Computed values

According to r2SCAN on r2SCAN+rVV10 geometries, a free-standing (001) film of 7 cation layers cut from polar orthorhombic (Pca21) HfO2 (polar axis c, bare, faces named by its polarization as cut) (remark: not checked against measurements) has a bulk energy of the parent phase with respect to monoclinic P21/c bulk of 61.7 meV per cation. According to LDA on r2SCAN+rVV10 geometries, a free-standing (112) slab of tetragonal (P42/nmc) Hf₀.₅Zr₀.₅O₂ with 8 cation layers (alternating Hf/Zr planes, 2 F substituting for each of 3 O per 37 Å² per side, indexed to a 3.6 × 3.6 × 5.2 Å cell) (remark: not checked against measurements) has a bulk energy of the parent phase with respect to monoclinic P21/c bulk of 84.7 meV per cation. At the LDA on r2SCAN+rVV10 geometries level, a free-standing (101) film of 2 cation layers cut from tetragonal (P42/nmc) ZrO2 (indexed on a 3.6 × 3.6 × 5.2 Å cell, with 4 × (O replaced by 2 F) on each face per 45 Å² cell) (remark: not checked against measurements) shows a bulk energy of the parent phase with respect to monoclinic P21/c bulk of 54.7 meV per cation.